Calculated properties

We ran r²SCAN on WRuP [Pnma] and found that its net magnetic moment is 0.00 μB/atom.